{"formula": "monoclinic C18H16S2", "sg": "#14", "xc": "LDA", "calculated energy gap [eV]": 2.63}
{"formula": "rhombohedral Ru2MnMg", "sg": "#166", "case": "-1.5% biaxial strain in the (0001) plane", "xc": "HSE", "calculated energy gap [eV]": 0.00}
{"formula": "TiRuBr6", "sg": "P-31m", "xc": "HSE", "calculated energy gap [eV]": 1.44}
{"formula": "BaCaAsH", "sg": "P63mc", "case": "on the lattice of BaCaPH", "xc": "evGW0@PBEsol", "calculated energy gap [eV]": 2.70}
{"formula": "Sr2Cu2MgO2Se2", "sg": "I4/mmm", "case": "at 16 GPa", "xc": "DD-r2SCANH", "calculated energy gap [eV]": 3.28}
{"formula": "tetragonal Mo7Nb", "sg": "#123", "case": "+3.6% shear strain between [100] and [001]", "xc": "r2SCAN-L", "calculated energy gap [eV]": 0.00}
{"formula": "trigonal Mo3SnS7Te", "sg": "#156", "case": "+3% shear strain between [1-100] and [0001]", "xc": "r2SCAN+D3(BJ)", "calculated energy gap [eV]": 0.00}
{"formula": "tetragonal CoOs4Hf5", "sg": "#123", "xc": "HSEsol", "calculated energy gap [eV]": 0.00}
{"formula": "orthorhombic PtIrScCa", "sg": "#38", "xc": "TM", "calculated energy gap [eV]": 0.00}
{"formula": "monoclinic Ga2ClBr5", "sg": "#6", "xc": "evGW0@r2SCAN", "remark": "doubtful: differences from other cells or methods may come from unequal k-meshes, smearings or other settings", "calculated energy gap [eV]": 6.75}
{"formula": "tetragonal CdMgSe2", "sg": "#123", "xc": "GGA-PBEsol", "calculated energy gap [eV]": 0.00}
{"formula": "monoclinic C28H16N2", "sg": "#15", "case": "+2.4% shear strain between [010] and [001]", "xc": "r2SCAN+D3(BJ)", "calculated energy gap [eV]": 1.62}